First-principles data

DFT-r2SCAN gives B at the fcc Rh Σ9 (114)[1-10] symmetric tilt GB (one segregated atom for every 1.23 nm² of boundary) (remark: this method missed its lab check) a minimum segregation energy over all sites, relative to an interstitial site in bulk Rh (negative if bound) of -0.62 eV.
PBE0-D3(BJ)//ωB97X-D3(BJ) gives the gas-phase dissociative electron attachment e⁻ + HfCpF → HfCp + F⁻ (remark: not checked against measurements) a thermodynamic threshold energy at 0 K of 3.60 eV.
r²SCAN-D4//ωB97X-D3(BJ) predicts that the gas-phase ion-pair formation e⁻ + SiCl2(OEt) → SiCl2⁻ + OEt⁺ (rearranged) + e⁻ (remark: not checked against measurements) has a thermodynamic threshold energy at 0 K of 8.20 eV.
r²SCAN+rVV10 gives the reaction Si-CH3 + H2O → Si-OH + CH4 of one molecule with one Si-CH3 bond in Si22C22O33H66 supercell representing low-k OSG (SiCOH) with one terminal methyl per Si (saddle-point configuration for scission of one 1.84 Å bond selected as typical, 3 O and 1 C on the attacked Si, 3 H and 1 Si on the outgoing C, whose other bonds start at 109°, 111° and 113° to it) (remark: the glass is a bond-switching model) an imaginary vibrational frequency with the remaining glass atoms frozen of 1144 cm⁻¹, an internuclear distance r between the attacked silicon and the leaving carbon of 2.26 Å, a Si(attacked)–O(molecule) distance of 1.80 Å, a distance between the attacking molecule's oxygen and the transferring hydrogen of 1.21 Å and a C(leaving)–H(transferred) distance of 1.35 Å.
HSE06+rVV10 on r²SCAN+rVV10 geometries predicts that one Zn atom on suspended single-layer 1H-WS2 containing one W vacancy (remark: the same calculation in r2SCAN+rVV10 missed its lab check) has a binding energy at the global-minimum site with respect to the free atom, positive if bound of 3.77 eV and an energy at the most stable site relative to an adatom on the pristine sheet of -3.57 eV.
PBE0-D3(BJ)//ωB97X-D3(BJ) predicts that the gas-phase ion-pair formation e⁻ + GeMe(OH) → Ge(OH)⁺ + CH3⁻ + e⁻ (remark: not checked against measurements) has a thermodynamic threshold energy at 0 K of 9.71 eV.
r²SCAN+rVV10//rev-vdW-DF2 predicts that the reaction Ir(CH2CHCHCH2)(Cp)* + O* → Ir(CH2CHCCH2)(Cp)* + OH* on Ir(111) (remark: the same calculation in rev-vdW-DF2 missed its lab check; a lower path, on which other bonds change too, may exist; no saddle was found on the path) has a ΔE_max of the proposed path vs. separately adsorbed reactants of 0.53 eV.
DFT-r2SCAN gives the 16 O atoms (those within 4 Å of the defect) at an O vacancy holding two H (charge 0; as two H on metals; the missing O was bonded to 4 Zn; nearest metals Zn at 1.7 Å, Zn at 1.8 Å, Zn at 2.8 Å, Zn at 2.9 Å and Zn at 3.7 Å) in amorphous Ga-Zn oxide (Ga:Zn = 1:5) (remark: not checked against measurements; a learned potential made the glass) a mean initial-state ΔEB(O 1s) relative to the same atoms with no defect of -0.04 eV.
PBEsol ΔSCF on r²SCAN+rVV10 geometries predicts that a Si atom (bonded to 3 C and Cl) of intact adsorbed SiMe3Cl on bare monoclinic HfO2(-111) (coverage 0.76 per nm²) (remark: its lab check passed, but had no case like this; at best metastable, as a reacted form is lower) has a Si 2p3/2 binding energy (referenced to the vacuum level of the adsorbate-free surface, calibrated to one measured line) of 106.77 eV.
scalar-relativistic Hartree-Fock gives an isolated pair of neutral Ne and Mg atoms (lowest electronic state found, relative to the separate atoms) (remark: not checked against measurements) an energy relative to the separated atoms at R = 1.4 Å of 5.149 eV, an energy relative to the separated atoms at R = 1.5 Å of 3.508 eV, an energy relative to the separated atoms at R = 1.6 Å of 2.503 eV, an energy relative to the separated atoms at R = 1.8 Å of 1.458 eV, an energy relative to the separated atoms at R = 2 Å of 0.963 eV and an energy relative to the separated atoms at R = 2.2 Å of 0.670 eV.
scalar-relativistic r²SCAN gives a pair of neutral Ne and Zn atoms in vacuum (lowest-energy electronic state found) an E_HOMO at R = 1 Å of -3.53 eV, an E_HOMO at R = 1.1 Å of -3.86 eV, an E_HOMO at R = 1.2 Å of -4.14 eV, an E_HOMO at R = 1.3 Å of -4.38 eV, an E_HOMO at R = 1.4 Å of -4.59 eV and an E_HOMO at R = 1.5 Å of -4.79 eV.
PBEsol ΔSCF on r²SCAN+rVV10 geometries gives a surface Zn atom (bonded to 3 O, and to N of the adsorbate; 1.6 Å below the adsorbate-free surface's top heavy atom) beside intact adsorbed HNMe2 on bare a-InGaZnO4 (adsorbate coverage of 0.86 per nm²) (remark: its lab check passed, but had no case like this; one small patch, and a learned potential made the glass) a Zn 2p3/2 binding energy shift relative to the substrate peak of 0.21 eV.
PBEsol ΔSCF on r²SCAN+rVV10 geometries gives a C atom (in C6H18HfN3; bonded to 3 H and N; C-N 1.45 Å; one of 5 alike) of the adsorbed product of the step Hf(NMe2)4 → Hf(NMe2)3* + NMe2* on bare Ru(0001) (coverage 0.99 per nm²) (remark: not checked against measurements; the product may have lower forms; the hole is probably overscreened in this small cell; a charge-transfer final state, so the main line may lie higher) a C 1s XPS chemical shift vs. C bonded to 3 H and N in tetrakis(dimethylamido)hafnium vapor with the work function of the adsorbate-free surface added of 0.49 eV.
LAK predicts that AuAl in P2_1/m (crystal structure from r2SCAN, cell edges b, a, c in order of increasing length) has an average Fermi velocity of 11.8 ×10⁵ m/s.
HISS predicts that C_Si in α-quartz silicon dioxide in P3_221 (N↑ − N↓ equivalent to 1 μB at q = -1 and 0 μB at q = -2) (remark: it has rearranged away from the named sites; one charge is never the lowest (negative U); the same atoms are lower as another defect; this method missed its lab check) has a charge-state transition level (−1/−2) referenced to the VBM of 8.22 eV and a charge-state transition level (−1/−2) under the CBM of 0.75 eV.
HISS + transition-state theory with a kT/h prefactor predicts that a threefold-coordinated Si with two O and one Si neighbours and an unpaired dangling bond, near the SiO2/Si(110) interface (1.4 Å into the amorphous SiO2 from interface 1, total charge +1, reaction: Si-H + H on an anion → bare Si + H2) (remark: one path at one site in one model; the same calculation in HSE06 missed its lab check) has a log10 of the ZPE-corrected forward rate constant in s⁻¹ at 125 °C of 7.7, a log10 of the ZPE-corrected forward rate constant in s⁻¹ at 400 °C of 10.1, a log10 kr (s⁻¹, ZPE-corrected, T = 125 °C) of 8.0 and a log10 kr (s⁻¹, ZPE-corrected, T = 400 °C) of 10.2.
transition-state theory on HSE06-D3(BJ) on r²SCAN+rVV10 geometries predicts that CO/graphene (one molecule, free-standing sheet, one C6 ring missing, 6 rim C replaced by N) (remark: not checked against measurements; rough, by a factor of ten or more; no tunnelling) has a log10 of the number of permeation-barrier crossings per pore per second from feed gas at 1 bar and 25 °C of 0.9 and a log10 of the number of permeation-barrier crossings per pore per second from feed gas at 1 bar and 400 °C of 3.5.
rev-vdW-DF2 gives SiH3SiH2SiH2 on Ru/Si-terminated RuSi(110) (CsCl prototype) (remark: an adsorbate has partly split) a total net Bader charge summed over the adsorbate atoms of 0.68 e, an adsorbate-induced work function change, one adsorbate per 0.97 nm² of 0.03 eV and a largest harmonic frequency of the adsorbed species of 2122 cm⁻¹.
HSE06-D3(BJ)//r²SCAN+rVV10 predicts that the reaction O-H* + GaMe3 → O-GaMe2* + CH4 (first ligand exchange) on germanium (100)-(2×1) surface passivated with one OH and one H per dimer, OH groups in a line on one side of the dimer row (cell cross-section 1.28 nm² parallel to the surface) (remark: not checked against measurements) has a precursor-state adsorption energy before reaction (negative = bound) of -1.05 eV, a reaction energy ΔE, separated reactants → separated products of -1.33 eV, an energy change from the separated reactants to the separated products, at the energetically preferred site found of -1.58 eV, a reaction energy to the adsorbed product state, referenced to the separated reactants, before desorption of -1.52 eV and a desorption energy of the gaseous product of 0.19 eV.
DFT-PBEsol predicts that periclase (magnesia) (remark: this method missed its lab check; r2SCAN+rVV10 misses the rise in permittivity seen in real (Be,Mg)O films) has a static dielectric constant κ (at 0 K) of 10.1.
r²SCAN+rVV10 gives benzene adsorbed on β-Si3N4(0001) with 6.0 F and 6.0 NH per nm² (non-dissociative adsorption, θ = 0.67 nm⁻²) (remark: not checked against measurements) an adsorption energy E_ads (negative = exothermic) of -0.42 eV.
ωB97X-D3(BJ) predicts that gaseous Ta(OEt)3⁺ (doublet, cation of: triethoxotantalum) has a zero-point energy correction of 5.784 eV.
rev-vdW-DF2//r²SCAN+rVV10 gives atomic N adsorbed on fluorinated rutile SnO2(110), with 4.7 terminal F and 4.7 bridging F per nm² (coverage 0.78 per nm²) (remark: not checked against measurements; depends on the slab's thickness; at best metastable, as a reacted form is lower in r2SCAN+rVV10) an adsorption energy E_ads (negative = exothermic) of -0.09 eV and an E_ads (vs. ½ N2) of 5.07 eV.
ωB97M-V/SMD//B3LYP-D4 predicts that Si-O hydrolysis aided by F⁻ (aqueous, SiO2 modeled as the cluster SiF3-OSiH3) (3 additional explicit water molecules, 1 M etchant, associative mechanism) (remark: this method missed its lab check; the change with temperature is unreliable) has a largest free energy barrier at 80 °C measured from the reactants or any preceding minimum of 59.8 kJ/mol and a log10(k_Eyring/s⁻¹) per bond at 80 °C with 1 mol/L etchant of 4.0.
DFT-PBEsol gives the non-close-packed step running along [11-2] on the (111) surface of CoSi2 (cobalt disilicide) (fluorite-type, stepped (153) surface, no reconstruction, full Si-Co-Si terrace termination, terrace width = 5.6 Å, step height = 1 layer, minimum-energy edge (PBEsol, mid-range μ), CN_min = 5 (Si), Si excess = 1 per period vs bulk + terraces, values for Si with CN = 5 (r_cut = 2.76 Å)) a displacement u⊥ from the bulk lattice site (normal to the vicinal plane, positive outwards) of -0.22 Å and a mean bond strain with respect to the bulk crystal of -4.0 %.
r²SCAN-D4/SMD//B3LYP-D4 gives the aqueous oxidation of the Si-H bond of Si(OSiH3)(SiH3)(OH)-H (a cluster model of silicon with oxygen) by H2O2 (3 further explicit waters, etchant at 1 mol/L, multistep oxidation) (remark: this method missed its lab check; in ωB97M-V/SMD it lies below a neighboring minimum, so is no barrier from that side) a G(TS1) − G(separated reactants) for Si–O bond formation with H transfer at 25 °C of 44.6 kJ/mol.
RPBE-D3//r²SCAN+rVV10 predicts that BCl3 adsorbate on a fluorinated α-Al2O3(0001) slab, 15.3 bridging F atoms/nm² (non-dissociative adsorption, θ = 0.73 nm⁻²) (remark: not checked against measurements) has an adsorption energy E_ads (negative = exothermic) of -0.29 eV.
rev-vdW-DF2 predicts that atomic H on the Si-terminated C54-TiSi2(111) surface (axes a < b < c, the most weakly bound atom of an adsorbed layer of 10.3 H atoms/nm² (7 per cell), with the others left on the surface, most stable site) (remark: the clean surface is partly reconstructed; the layer reconstructs the surface, and other reconstructions may be lower) has a frozen-host frequency of the lowest-lying of the three vibrational modes of the hydrogen atom of 664 cm⁻¹, a median of the three hydrogen vibration frequencies in the rigid-lattice approximation of 952 cm⁻¹ and a frequency ν of the stiffest of the three localized H modes with the host held fixed of 1227 cm⁻¹.
LAK on r²SCAN geometries gives aluminum-doped Si3Ge (P-4m2) with [Al_Si] = 1.5×10²¹ cm⁻³ (4.17% of that sublattice) (ordered alloy, periodic array of neutral dopants, site beside 2 Si and 2 Ge, at the undoped r2SCAN lattice, site symmetry mm2, no spin-orbit coupling) (remark: the same calculation in HSE06 missed its lab check; another form is close in energy, and other methods may prefer it) a computed Δ(EC − EV) on doping for the host-like band edges of -0.100 eV.
DD-PBE0 on HSE06 geometries predicts that the V_O-V_Si complex in Si2N2O (disilicon dinitride oxide) in Cmc2_1 (charge 0, spin 1, about C1 symmetry, nucleus: N with 2 Si at 1.70 to 1.71 Å, 3.0 Å from the atom with the most spin) (remark: the ground state is unsure) has an isotropic hyperfine parameter A_iso of ¹⁴N of 22.4 MHz, a ¹⁴N anisotropic hyperfine constant b (A∥ = a + 2b) of 17.8 MHz, a ¹⁴N nuclear quadrupole coupling constant of 4.80 MHz and a net unpaired spin inside the atomic Voronoi polyhedron of 0.784 electrons.
rev-vdW-DF2 gives the O_Cu defect 4.1 Å below the Cu(111) surface (relaxed O position: off-site) a height of the oxygen atom over the uppermost atoms of the pristine surface of -4.75 Å, an O displacement from the ideal lattice site of 0.92 Å, a r(O–nearest Cu) of 2.01 Å, a Bader charge of the oxygen atom of -0.97 e and a maximal displacement magnitude among host atoms of 0.06 Å.
HSE06 on r²SCAN+rVV10 geometries gives orthorhombic Pca21 HfO2 in which Ce occupies 12.5% of the cation sites as a cluster of neighbouring dopants (no applied stress or strain, modeled with a Hf28Ce4O64 cell) (remark: not checked against measurements) a computed band gap Eg (counting any defect levels) of 3.90 eV.